| Formula | Case | Method | Remark | Nb contribution to the conduction band minimum [%] | Difference in conduction band edge energy between spin channels (minority minus majority) [eV] |
|---|---|---|---|---|---|
| Nb-doped rutile GeO₂ (P42/mnm) with 6.25% of the Ge sites substituted (2.2×10²¹ cm⁻³) | periodic neutral impurities, r2SCAN lattice of the undoped host, spin-orbit coupling neglected | TASK on r²SCAN geometries | not checked against measurements | 0.6 | 0.024 |